Sc6IrO12 (space group R-3) (start: r²SCAN) was studied in DFT (r²SCAN), where its band gap of the r2SCAN starting point for G0W0 equals 0.95 eV.
Within DFT (r²SCAN), spinel zinc ferrite (space group Fd$\bar{3}$m) (start: r²SCAN) is found to have a band gap of the r2SCAN starting point for G0W0 of 1.29 eV.
Within DFT (r²SCAN), Ruddlesden-Popper Fe$_2$Sr$_3$O$_6$ (start: r²SCAN) is found to have a band gap of the r2SCAN starting point for G0W0 of 1.87 eV.
Within DFT (r²SCAN), YMoO3 (space group Pnma) (start: r²SCAN) is found to have a band gap of the r2SCAN starting point for G0W0 of 1.69 eV.
Within DFT (r²SCAN), triclinic copper metavanadate (space group P$\bar{1}$) (start: r²SCAN) is found to have a band gap of the r2SCAN starting point for G0W0 of 1.44 eV.
tetragonal Cr$_2$TeO$_6$ (space group P4$_2$/mnm) (start: r²SCAN) was studied in DFT (r²SCAN), where its band gap of the r2SCAN starting point for G0W0 equals 1.73 eV.
orthorhombic CuSr$_2$F$_6$ (space group Cmce) (start: r²SCAN) was studied in DFT (r²SCAN), where its band gap of the r2SCAN starting point for G0W0 equals 2.55 eV.